Calculations on Pd$_{3}$InSn$_{2}$ [P2$_{1}$/m] with r²SCAN yield a first-neighbor distance r(Pd–Sn) of 2.63 Å, a Pd–Pd nearest-neighbor distance of 2.75 Å and a first-neighbor distance r(Pd–In) of 2.79 Å.
With r²SCAN, we obtain for CsLiRuF$_{6}$ [P312] a mean Cs Bader volume of 36.7 Å3, a mean Li Bader volume of 3.0 Å3, a mean Ru Bader volume of 10.7 Å3 and a mean F Bader volume of 15.9 Å3.
With r²SCAN, we obtain for Ca$_{2}$In$_{17}$ [R$\bar{3}$m] a heat of formation of -0.15 eV per atom.
Calculations on CsK$_{2}$IBr$_{4}$ [C2/c] with r2SCAN+rVV10 yield a mean Bader charge on cesium atoms of 0.85 e, a mean Bader charge on potassium atoms of 0.85 e, a mean Bader charge on iodine atoms of 0.19 e and a mean Bader charge on bromine atoms of -0.68 e.